First-principles data

a-Al2O3 with F coverage of 7.2 nm⁻², Mg atom (bonded to 6 C, and to 2 F of the surface) of intact adsorbed MgCp2, adsorbed at an areal density of 0.90/nm² by PBEsol ΔSCF on r2SCAN+rVV10 geometries (remark: its lab check passed, but had no case like this; one small patch, and a learned potential made the glass; the surface is metastable, as it has a lower form; partly dissociated, with a bond stretched by over 18%; its calibration, in a metal, may not carry over; a bond of the surface opens) => binding energy Eb of the magnesium 2p3/2 level with respect to the vacuum level of the surface without adsorbates (calibrated to one measured line) 57.29 eV